DFT results

crystal & space group & functional & result \\
\hline
Ag2Cr5V3 & P4mm, no. 99 & r2SCAN meta-GGA & density 7.38 g/cm³; energy above competing phases 129 meV/atom; cohesive energy 3.59 eV/atom; states at Fermi level 0.71 per eV per atom \\
CrGa2O5 & C2/c, no. 15 & r2SCAN+U & density 5.75 g/cm³; energy above competing phases 65 meV/atom \\
AgNbO3 & R-3 & r2SCAN meta-GGA & shear modulus 19 GPa; Young's modulus 54 GPa \\
Zn2HgTe3 & Cc, no. 9 & r2SCAN+rVV10 & formation energy -0.4 eV/atom \\
HgSrSb2O7 & Imma, no. 74 & G0W0 from r2SCAN & calculated excess of the least direct gap over the band gap by G0W0, before the exciton 0.21 eV \\
RuN2 & Pnnm, no. 58 & r2SCAN+DMFT at 600 K with a fixed double counting & magnetic ions' share of the states at the poorer edge of the gap by DMFT, taken as 0 if there is no gap or a wide band sets it 0.00 % \\
BiMgSrNaSe & P4/nmm, no. 129 & vdW-DF3-opt2 & net magnetic moment 0.0 μB/atom \\
Ni5Sc3La2 & P21/m, no. 11 & r2SCAN meta-GGA & formation energy -0.4 eV/atom \\
SrZnTe2 & P21/c & r2SCAN meta-GGA & volume 34 Å³/atom \\
AuAgSe & C2/m, no. 12 & HSE06 with spin-orbit coupling & calculated band gap 0.0 eV \\
Cu3VO5 & C2/m & r2SCAN+U & formation energy -1.3 eV/atom \\
orthorhombic CrI2 & - & HSE06 hybrid DFT & calculated band gap 2.5 eV \\
FeGa2Al & P63/mmc & r2SCAN meta-GGA & density 6.44 g/cm³; energy above competing phases 153 meV/atom; cohesive energy 3.48 eV/atom; states at Fermi level 0.31 per eV per atom \\
GaZn2Sc & P3, no. 143 & r2SCAN meta-GGA & net magnetic moment 0.0 μB/atom \\
Cu7O3 & Pmmm & r2SCAN meta-GGA & formation energy -0.4 eV/atom \\
SnCrS2 & P2/c, no. 13 & r2SCAN meta-GGA & net magnetic moment 0.0 μB/atom \\